First-principles data

| Formula | Symmetry | System | Theory | Remark | Result | experiment |
|---|---|---|---|---|---|---|
| Fe7Co5Ni2 | P4/mmm, #123 | Al_{Co} (site 2 of 3), dopant: Al, 20% | DFT-HSE06 | - | density of states N(E) averaged over approximately E_F ± 0.4 eV 0.251 states/eV per atom; spin polarisation of the electronic states near the Fermi level -11.04 %; net spin magnetisation per cell 31.23 μ_B; highest spin moment of any atom 3.419 μ_B | - |
| Ta4Nb4Cr12Co3Ni | C2/m, #12 | - | DFT-r2SCAN | - | density of states N(E) averaged over approximately E_F ± 0.4 eV 0.901 states/eV per atom; spin polarisation of the electronic states near the Fermi level -8.71 %; highest spin moment of any atom 1.572 μ_B | - |
| Ca3LaPd4 | P4/mmm | Y substituting for Ca (next to 6 Ca and 8 Pd), 1 in 12 | DFT-HSE06 | - | density of states N(E) averaged over approximately E_F ± 0.4 eV 0.326 states/eV per atom | - |
| LaPd2O4 | I4_1/a, #88 | neutral V_{La}, supercell of 28 atoms | vdW-DF-C09 | - | density of states N(E) averaged over approximately E_F ± 0.4 eV 0.738 states/eV per atom | - |
| Sn2GeSi | Pm, #6 | - | DFT-r2SCAN | - | density of states N(E) averaged over approximately E_F ± 0.4 eV 0.063 states/eV per atom | - |
| VPd3 | Pm-3m, #221 | Ag_{V}, site fraction 1/8 | DFT-PBEsol | doubtful | density of states N(E) averaged over approximately E_F ± 0.4 eV 0.909 states/eV per atom; spin polarisation of the electronic states near the Fermi level 20.17 %; net spin magnetisation per cell 2.575 μ_B; highest spin moment of any atom 1.394 μ_B | - |
| Sr3Ta2TiO9 | P-3m1 | neutral Sr vacancy (site 2 of 2), 30-atom cell | PBEsol+U | - | density of states N(E) averaged over approximately E_F ± 0.4 eV 0.195 states/eV per atom | - |
| Au3Ag7In2 | P2/m | Sn substituting for In, 1 in 4 | HISS | - | density of states N(E) averaged over approximately E_F ± 0.4 eV 0.257 states/eV per atom | - |
| V9Mo2 | C2/m, #12 | - | DFT-PBEsol | - | density of states N(E) averaged over approximately E_F ± 0.4 eV 1.346 states/eV per atom | - |
| MgZrAu6 | C2/m, #12 | - | DFT-r2SCAN | - | density of states N(E) averaged over approximately E_F ± 0.4 eV 0.348 states/eV per atom | - |
| Ba2Pt3CuGe4 | C222, #21 | Co_{Pt} (4-fold site), site fraction 1/9 | DFT-PBEsol | - | density of states N(E) averaged over approximately E_F ± 0.4 eV 0.545 states/eV per atom | - |
| TiCu4 | I4/m | - | GAM | - | density of states N(E) averaged over approximately E_F ± 0.4 eV 0.591 states/eV per atom | - |
| Fe4Pd3Ni | I4/mmm, #139 | - | DFT-HSE06 | - | density of states N(E) averaged over approximately E_F ± 0.4 eV 0.421 states/eV per atom; spin polarisation of the electronic states near the Fermi level -51.42 %; highest spin moment of any atom 3.357 μ_B | - |
| Zr8Zn4In3Ga | Immm | - | DFT-PBEsol | - | density of states N(E) averaged over approximately E_F ± 0.4 eV 0.737 states/eV per atom; enthalpy of mixing ΔH_mix from the I4/mmm end members Zr2ZnIn and Zr2ZnGa 1.774 meV/atom | - |
| CoGaSn | F-43m, #216 | Pb_{Ga}, site fraction 1/8 | v2-sregTM | - | density of states N(E) averaged over approximately E_F ± 0.4 eV 0.711 states/eV per atom | - |
| Y4SnBi2 | I-42d, #122 | Pb_{Sn}, site fraction 1/4 | DFT-HSE06 | - | density of states N(E) averaged over approximately E_F ± 0.4 eV 0.804 states/eV per atom | - |
| AuCu4 | C2/m, #12 | neutral V_{Cu}, supercell of 30 atoms | DFT-HSE06 | - | density of states N(E) averaged over approximately E_F ± 0.4 eV 0.223 states/eV per atom | - |
| MoCr4Pt | F-43m, #216 | Mn_{Cr}, site fraction 1/16 | DFT-HSE06 | doubtful: the cell isn't fully relaxed | density of states N(E) averaged over approximately E_F ± 0.4 eV 0.668 states/eV per atom | - |
| Hf3Rh2Al3 | P-62m, #189 | neutral H_{i}, supercell of 24 atoms | DFT-HSE06 | - | density of states N(E) averaged over approximately E_F ± 0.4 eV 0.324 states/eV per atom | - |
| Ti3CAsN | P-3m1 | S substituting for N, 1 in 8 | DFT-r2SCAN | - | density of states N(E) averaged over approximately E_F ± 0.4 eV 0.401 states/eV per atom | - |
| Cu3Zn | P6_3/mmc, #194 | Au_{Zn}, site fraction 1/6 | BEEF-vdW | - | density of states N(E) averaged over approximately E_F ± 0.4 eV 0.262 states/eV per atom | - |
| BaMg9Al3 | C2/m, #12 | Ag_{Mg} (10-fold site), site fraction 1/36 | DFT-HSE06 | doubtful | density of states N(E) averaged over approximately E_F ± 0.4 eV 0.359 states/eV per atom | - |
| Hf2Ga2Al | P4/mbm, #127 | Sc_{Hf}, site fraction 1/16 | r2SCAN+SOC | - | density of states N(E) averaged over approximately E_F ± 0.4 eV 0.388 states/eV per atom | - |
| B2 CoFe | Pm-3m | - | SCAN+rVV10 | - | density of states N(E) averaged over approximately E_F ± 0.4 eV 0.470 states/eV per atom; spin polarisation of the electronic states near the Fermi level -46.44 %; highest spin moment of any atom 2.957 μ_B | ordered moment = 2.9 μB (for Fe, ordered alloy, neutron diffraction and magnetometer) |
| Ta6NbN7 | Pm | - | HSEsol | - | density of states N(E) averaged over approximately E_F ± 0.4 eV 0.027 states/eV per atom | - |
| A15 V3Au | Pm-3n, #223 | Ge_{Au}, site fraction 1/8 | r2SCAN+SOC | - | density of states N(E) averaged over approximately E_F ± 0.4 eV 1.203 states/eV per atom | - |
| Sr2CaCu2 | P4/mbm, #127 | La_{Ca}, site fraction 1/6 | DFT-r2SCAN | - | density of states N(E) averaged over approximately E_F ± 0.4 eV 0.673 states/eV per atom | - |
| Ta9MoNb2C6 | Cm | close pair | DFT-r2SCAN | - | density of states N(E) averaged over approximately E_F ± 0.4 eV 0.314 states/eV per atom | - |
| BiP | P2/m, #10 | - | DFT-PBEsol | - | density of states N(E) averaged over approximately E_F ± 0.4 eV 0.273 states/eV per atom | - |
| Zr2AuZn | I4/mmm | neutral Zr interstitial, 32-atom cell | DFT-r2SCAN | - | density of states N(E) averaged over approximately E_F ± 0.4 eV 0.815 states/eV per atom | - |
| TiS | P-6m2, #187 | - | MS-PBEl | - | density of states N(E) averaged over approximately E_F ± 0.4 eV 0.258 states/eV per atom | - |
| LaIr2GeP | Cmme | - | N12 | - | density of states N(E) averaged over approximately E_F ± 0.4 eV 0.589 states/eV per atom | - |